Calculated properties

trigonal AgMnSe₂ (10-10) (space group P-3m1) (film thickness 9.8 Å) was studied in r2SCAN+rVV10, where its surface energy per unit area equals 0.60 J m⁻².
Pb4ZnCdSn2Te8 (space group I4/mmm) was studied in PET-OMat-S (machine-learned potential), where its incompressibility equals 32 GPa.